ωB97M-V//r2SCAN+rVV10 predicts that the reaction [C2H2N3]* + HfCp(NMe2)3 → NMe2* + [C2H2N3]Hf(C5H5)(NMe2)2 (HfCp(NMe2)3 = (cyclopentadienyl)tris(dimethylamido)hafnium) at a full inhibitor layer of 1,2,4-triazole (bound by triazole + NH2* → C2H2N3* + NH3; 3.4 per nm²), less one molecule per cell, on a-Si3N4 slab terminated by NH2 (4.3 nm⁻²) and NH (4.3 nm⁻²) (1.16 nm² cell) (remark: not checked against measurements; a lower path may exist; its edge-sharing tetrahedra may be unusually reactive; one patch of a glass that a learned potential made; the slab has a lower form) has a transition-state energy relative to the separated reactants of 0.72 eV and an ETS − EIS, with the adsorbed state as initial state (IS) of 2.04 eV.

optB88-vdW//r2SCAN+rVV10 predicts that the reaction O-[C4H12NSi]* + RuCp2 → O-Ru(C5H5)* + [C4H12NSi]C5H5 (RuCp2 = bis(cyclopentadienyl)ruthenium) at a full inhibitor layer of bis(dimethylamino)dimethylsilane (bound by SiMe2(NMe2)2 + H* → SiC4H12N* + C2H7N; 2.1 per nm²), less one molecule per cell, on a-SiO2 slab with 4.1 surface OH per nm² (1.45 nm² cell) (remark: not checked against measurements; a higher saddle may lie on the way; from a constrained structure, not a true saddle; one patch of a glass that a learned potential made; the reference layer relaxed to a lower form; the slab has a lower form) has a transition-state energy relative to the separated reactants of 2.69 eV and an ETS − EIS, with the adsorbed state as initial state (IS) of 3.64 eV.

rev-vdW-DF2//r2SCAN+rVV10 predicts that the reaction [C2H3O2]* + HfCp(NMe2)3 → NMe2* + [C2H3O2]Hf(C5H5)(NMe2)2* (HfCp(NMe2)3 = (cyclopentadienyl)tris(dimethylamido)hafnium) at a full inhibitor layer of acetic acid (bound by AcOH → C2H3O2* + ½ H2; 7.4 per nm²), less one molecule per cell, on W (110), bare (1.48 nm² cell) (remark: not checked against measurements; from a constrained structure, not a true saddle) has a transition-state energy relative to the separated reactants of 6.28 eV and an ETS − EIS, with the adsorbed state as initial state (IS) of 6.70 eV.

ωB97M-V//r2SCAN+rVV10 gives the reaction O-H* + Ru(tmm)(CO)3 → O-Ru(CO)3(tmm·H)* (Ru(tmm)(CO)3 = tricarbonyl(trimethylenemethane)ruthenium) at a full inhibitor layer of butylphosphonic acid (bound by BuPO3H2 + OH* → PC4H10O3* + H2O; 5.4 per nm²), less one molecule per cell, on amorphous Al2O3 with 7.2 OH per nm² (1.11 nm² cell) (remark: not checked against measurements; from a constrained structure, not a true saddle; one patch of a glass that a learned potential made; the reference layer relaxed to a lower form; the slab has a lower form) a transition-state energy relative to the separated reactants of 6.72 eV, an ETS − EIS, with the adsorbed state as initial state (IS) of 7.37 eV and a ΔETS, inhibited minus uninhibited surface, each at its best site of 6.08 eV.

rev-vdW-DF2//r2SCAN+rVV10 gives the reaction MoO2Cl2 → MoO2Cl* + Cl* at a full inhibitor layer of acetylacetone (enol) (bound by Hacac → C5H7O2* + H*; 2.6 per nm²) on bare C54-TiSi2(001) slab (1.57 nm² cell) (remark: not checked against measurements; from a constrained structure, not a true saddle; the inhibitors move aside, over an unknown barrier; the slab has a lower form; the top may be a constrained point on the way into the layer) a transition-state energy relative to the separated reactants of -0.64 eV.

optB88-vdW//r2SCAN+rVV10 predicts that the reaction Ru(chd)(CO)3 → C9H7O3Ru* + H* (by C-H scission; Ru(chd)(CO)3 = tricarbonyl(1,3-cyclohexadiene)ruthenium) at a full inhibitor layer of (dimethylamino)trimethylsilane (bound by SiMe3(NMe2) → SiC5H14N* + ½ H2; 1.9 per nm²) on Ru (0001), bare (1.57 nm² cell) (remark: not checked against measurements; the inhibitors move aside, over an unknown barrier; the top may be a constrained point on the way into the layer) has a transition-state energy relative to the separated reactants of 0.42 eV and a ΔETS, inhibited minus uninhibited surface, each at its best site of 2.56 eV.

optB88-vdW//r2SCAN+rVV10 gives the reaction [C6H6N]* + TiCl4 → Cl* + [C6H6N]TiCl3 at a full inhibitor layer of aniline (bound by aniline + OH* → C6H6N* + H2O; 2.7 per nm²), less one molecule per cell, on a-TiO2 slab with 4.1 surface OH per nm² (1.46 nm² cell) (remark: not checked against measurements; from a constrained structure, not a true saddle; one patch of a glass that a learned potential made; the products lie above the transition state) a transition-state energy relative to the separated reactants of -0.87 eV.

HSE06-D3(BJ)//r2SCAN+rVV10 predicts that the reaction O-H* + HfCp(NMe2)3 → O-Hf(C5H5)(NMe2)2* + HNMe2 (HfCp(NMe2)3 = (cyclopentadienyl)tris(dimethylamido)hafnium) at a full inhibitor layer of acetylacetone (enol) (bound by Hacac + OH* → C5H7O2* + H2O; 3.3 per nm²), less one molecule per cell, on a-HfO2 slab with 6.7 surface OH per nm² (1.19 nm² cell) (remark: not checked against measurements; a surface atom is drawn up, over an unknown barrier; an unconfirmed saddle; one patch of a glass that a learned potential made) has a transition-state energy relative to the separated reactants of 0.83 eV, an ETS − EIS, with the adsorbed state as initial state (IS) of 1.63 eV and a ΔETS, inhibited minus uninhibited surface, each at its best site of 2.58 eV.

PBE0-D3(BJ) on r2SCAN+rVV10 geometries gives the reaction B-O + H2O → B-OH + H-O of one molecule with one B-O bond in borophosphosilicate glass with a 3:2:14 molar ratio of boron to phosphorus to silicon (model composition Si28B6P4O75) (at one 1.35 Å bond picked as typical, with the attacked B bonded to 3 O, and the leaving O to 1 B and 1 Si at an angle of 142° to the bond) (remark: barely checked against measurements; the glass is a bond-switching model; probably about 0.2 eV too low, to judge by coupled cluster on molecules) a transition state energy ETS (referenced to the free gas and pristine glass) of 0.83 eV and a barrier to reaction from the molecule's energetically most favourable state beside the bond of 1.27 eV.

PBE0-D3(BJ) on r2SCAN+rVV10 geometries gives the reaction Si-N + HCl → Si-Cl + H-N of one molecule with one Si-N bond in amorphous SiOCN with 11% H (modelled as Si40O40N18C10H14) (mean over 3 typical bonds) (remark: barely checked against measurements; the glass is a bond-switching model; probably about 0.2 eV too low, to judge by coupled cluster on molecules; many such bonds gave no path; at some sites the attacked bond doesn't fully break) a transition state energy ETS (referenced to the free gas and pristine glass) of 1.46 eV and a barrier to reaction from the molecule's energetically most favourable state beside the bond of 1.47 eV.

HSE06-D3(BJ)//r2SCAN+rVV10 predicts that the reaction PH3(g) → PH2* + H* (dissociative adsorption) at the two atoms of one dimer (bare Si and bare Si) on clean Si(001)-(2×1) with one Sb atom in the nearest equivalent top-layer site not bonded to the reaction site (2.36 nm² cell) (remark: r2SCAN+rVV10 missed its lab check on barriers) has a transition-state energy relative to the separated reactants of -0.64 eV and an Ea,rev of 1.86 eV.

r2SCAN+rVV10 predicts that the reaction W(CO)6 → W(CO)5* + CO* at a full inhibitor layer of butanethiol (bound by BuSH → C4H9S* + ½ H2; 5.6 per nm²), less one molecule per cell, on bare TiN(100) slab (1.78 nm² cell) (remark: not checked against measurements; an unconfirmed saddle; the reference layer relaxed to a lower form) has a transition-state energy relative to the separated reactants of 2.38 eV and a ΔETS, inhibited minus uninhibited surface, each at its best site of 3.52 eV.

rev-vdW-DF2//r2SCAN+rVV10 gives the reaction HfCl4 → HfCl3* + Cl* at a full inhibitor layer of CF3COOH (bound by CF3COOH → C2O2F3* + ½ H2; 6.1 per nm²) on Cu (111), bare (1.48 nm² cell) (remark: not checked against measurements; the inhibitors move aside, over an unknown barrier; the top may be a constrained point on the way into the layer) a transition-state energy relative to the separated reactants of 1.88 eV, an ETS − EIS, with the adsorbed state as initial state (IS) of 2.17 eV and a ΔETS, inhibited minus uninhibited surface, each at its best site of 2.52 eV.

optB88-vdW//r2SCAN+rVV10 predicts that the reaction Ru(C6H6)(chd) → Ru(C6H6)* + chd* (Ru(C6H6)(chd) = (benzene)(1,3-cyclohexadiene)ruthenium) on bare Mo(110) (1.12 nm² cell) (remark: r2SCAN+rVV10 missed its lab check on barriers; from a constrained structure, not a true saddle) has a transition-state energy relative to the separated reactants of -3.46 eV.

r2SCAN on r2SCAN+rVV10 geometries predicts that the reaction In-O + H2O → In-OH + H-O of one molecule with one In-O bond in non-crystalline InGaZnO4 (lowest found in a search over such bonds) (remark: barely checked against measurements; a learned potential made the glass; probably about 0.2 eV too low, to judge by coupled cluster on molecules; the search is unsure in glasses with a metal; the molecule may have easier ways to react; the attacked bond doesn't fully break) has a transition state energy ETS (referenced to the free gas and pristine glass) of 0.08 eV.

rev-vdW-DF2//r2SCAN+rVV10 predicts that the reaction [C2H5O]* + MoO2Cl2 → Cl* + [C2H5O]MoO2Cl at a full inhibitor layer of ethanol (bound by EtOH + OH* → C2H5O* + H2O; 4.7 per nm²) on a-Ta2O5 slab with 4.7 surface OH per nm² (1.27 nm² cell) (remark: not checked against measurements; from a constrained structure, not a true saddle; one patch of a glass that a learned potential made; the products lie above the transition state; the slab has a lower form) has a transition-state energy relative to the separated reactants of -0.40 eV.

rev-vdW-DF2 on r2SCAN+rVV10 geometries gives the reaction Al-N + NH3 → Al-NH2 + H-N of one molecule with one Al-N bond in non-crystalline AlN (at one 1.84 Å bond picked as typical, with the attacked Al bonded to 4 N, and the leaving N to 4 Al at angles of 85°, 126° and 129° to the bond) (remark: barely checked against measurements; a learned potential made the glass; other bonds change too; probably about 0.2 eV too low, to judge by coupled cluster on molecules; the search is unsure in glasses with a metal; the attacked bond doesn't fully break; includes a lasting rearrangement of the glass) a transition state energy ETS (referenced to the free gas and pristine glass) of 3.18 eV.

r2SCAN+rVV10 gives the reaction HfCl4 → HfCl3* + Cl* at a full inhibitor layer of butanethiol (bound by BuSH + OH* → C4H9S* + H2O; 5.7 per nm²), less one molecule per cell, on OH-terminated wz-CoO(0001), 5.7 bridge-bonded OH per nm², a model for cobalt's native oxide (1.40 nm² cell) (remark: not checked against measurements; from a constrained structure, not a true saddle; the top may be a constrained point on the way into the layer) a transition-state energy relative to the separated reactants of 0.44 eV and a ΔETS, inhibited minus uninhibited surface, each at its best site of 3.20 eV.